DFT results

Within DFT (LDA), Hf4PtGa (I422) (remark: doubtful: it includes the strain energy of another functional's geometry) is found to have an E_f of -0.6 eV per atom.

Within vdW-DF3-opt1, vanadium digermanide (VGe2) (I4/mmm) is found to have an elastic stiffness coefficient c13 of 74.18 GPa, an elastic stiffness coefficient c33 of 273.7 GPa, an elastic stiffness coefficient c44 of 143.1 GPa, a VRH Poisson's ratio of 0.192, a longitudinal wave speed cL in a polycrystal of 6.147 km/s and a shear sound speed (polycrystalline) of 3.795 km/s.

Within PET-MAD-S 1.6 (machine-learned potential), Mo2VTiN4 (P3m1) is found to have a lowest q = 0 optical phonon frequency ν_opt (minus sign if imaginary) of 123.7 1/cm.

Ni4Pt3Mn (P4/mmm) (+1% biaxial strain in the (001) plane) was studied in DFT-HSE06 (remark: not the ground state), where its computed E_gap equals 0.0 eV.

Within rev-vdW-DF2, SnAs4Se7 (P-3m1) is found to have a volume of 24 Å^3/atom.

Within DFT-r2SCAN, Hg2PoTe (P4/mmm) (+3% uniaxial strain along [110], other dimensions held) (remark: doubtful) is found to have an elastic strain energy of 6.411 meV/atom.

Within HSE06+D3(BJ), Ta2ReS4Se2 (P3m1) is found to have a net spin moment of 0.3 μ_B/atom.

MoV11 (Immm) (+0.75% uniaxial strain along [010]) was studied in DFT-r2SCAN, where its a-axis length equals 4.207 Å, its b equals 6.036 Å, its lattice parameter c equals 12.73 Å, its calculated density equals 6.742 g/cm3, its average nearest-neighbor distance equals 2.563 Å and its distance from vanadium to the closest atom in its first coordination shell equals 2.539 Å.